Calculated properties

1. amorphous InGaZnO4 with 6.9 OH/nm², band of the Ga-O stretch of O bonded to Ga and Si (mixed with the antisymmetric Si-Cl stretch of Cl bonded to Si; the lower in wavenumber of 2 such; one mode per cell) at the reacting site after the step O-H* + O-Si(SiCl3)Cl2* → (O)2Si(SiCl3)Cl* + HCl (earlier: Si2Cl6 binds at O-H and loses Cl as HCl; SiCl3 = trichlorosilyl), 1.2 nm² surface cell: rev-vdW-DF2 (remark: such values missed their lab check in r2SCAN+rVV10; one small patch, and a learned potential made the glass; the product may have lower forms) harmonic wavenumber 530 cm-1
2. (10-10)-oriented LaCl3 surface, reaction La* + 3 Cl* + 3 Htfac(g) → La vacancy + La(tfac)3(g) + 3 HCl(g) (tfac = trifluoroacetylacetonate) at a top La atom (originally bonded to 8 Cl), 1.96 nm² supercell: r2SCAN+rVV10 (remark: this method missed its lab check on which materials etch) overall reaction energy per atom removed 3.92 eV
3. amorphous In-Ga-Zn oxide (In:Ga:Zn = 1:2:1), O atom (bonded to 1 In, 1 Ga and 2 Zn at 1.88 to 2.18 Å), defect-free, quenched sample 7: r2SCAN with semicore states (remark: such values missed their lab check; a learned potential made the glass) quadrupole coupling C_Q of ¹⁷O 2.66 MHz
4. RuO(OH) adsorbate on the Al/Ru-terminated RuAl(110) facet: optB88-vdW//rev-vdW-DF2 (remark: the same calculation in rev-vdW-DF2 missed its lab check) formation energy (against Ru(s), H2O(g) and H2(g)) -0.03 eV
5. zinc-blende GaAs (F-43m), interstitial N, net spin 1 μB at charge 0 and 0 μB at charge -1: r2SCAN meta-GGA (remark: from an extrapolated curve; such barriers missed their lab check, and real ones can be far lower) classical capture barrier from the configuration-coordinate curves (hole capture at charge -1) 0.20 eV
6. indium gallium oxide (amorphous, 1 In per 2 Ga), Ga atom (bonded to 4 O at 1.83 to 1.90 Å), pristine, quenched model 5: LAK on r2SCAN geometries (remark: such values missed their lab check; a learned potential made the glass) quadrupole coupling C_Q of ⁷¹Ga 9.9 MHz
7. HfZrO4 (Cmmm, orthorhombic), Cu substitutional on Zr (Cu_{Zr}): DD-RSH-CAM distance from the Cu atom to its nearest neighbour, O (charge +3) 1.89 Å, displacement of the Cu atom from the lattice site (charge +3) 0.42 Å, distance from the Cu atom to its nearest neighbour, O (charge +1) 1.93 Å, displacement of the Cu atom from the lattice site (charge +1) 0.16 Å, distance from the Cu atom to its nearest neighbour, O (charge 0) 1.94 Å, displacement of the Cu atom from the lattice site (charge 0) 0.12 Å
8. wurtzite GaN (P63mc, hexagonal), Li at an interstitial site adjacent to a Cd substitutional on Ga (Li_{i}–Cd_{Ga}), charge +1, spin 1/2, about Cs symmetry, nucleus: Li with 3 N at 1.97 Å, 5 Ga at 2.34 to 2.41 Å and 1 Cd at 2.40 Å, part of the defect, 3.95 Å from the atom with the most spin: HSE06 hybrid DFT isotropic ⁷Li hyperfine coupling a -0.26 MHz, axial ⁷Li hyperfine coupling b (A∥ = a + 2b) 0.27 MHz, quadrupole coupling eQVzz/h of ⁷Li -0.22 MHz, field-gradient asymmetry η 0.15, net spin on the atom (in its Voronoi cell) 0.000 electrons
9. intermediate 2 of the F⁻-induced Si-Si bond cleavage of Si(OH)3-Si(SiH3)3, a cluster model of silicon, in water, 3 further explicit waters, etchant at 1 mol/L, associative path; at this point: with the bond broken and a new group on the center: ωB97M-V/SMD//B3LYP-D4 intrinsic atomic orbital charge on the central Si 1.98 e, intrinsic atomic orbital charge on the leaving Si -0.51 e, Si-F Wiberg bond order (new bond) 0.62
10. gas-phase ion-pair formation e⁻ + P(NH2)(NHtBu)2 → P(NHtBu)2⁺ + NH2⁻ + e⁻: r2SCAN-D4//ωB97X-D3(BJ) (remark: not checked against measurements) thermochemical threshold energy at 0 K 7.84 eV
11. Al monomer on V(110): RPBE (remark: the same calculation in r2SCAN+rVV10 missed its lab check on metal adatoms; the slab's magnetism may be an artefact) adsorption energy from the free atom (negative if bound) -3.202 eV
12. outward hopping of B atoms at the Al-terminated (001) facet of θ-CuAl2, 1.4 B/nm², most stable site at 2.15–5 Å depth → most stable site at depth ≤ 2.15 Å: rev-vdW-DF2 (remark: not checked against measurements) overall barrier (without zero-point energy) 0.56 eV, zero-point correction to the barrier -0.03 eV, rate prefactor (300 °C) 7.5e+12 s⁻¹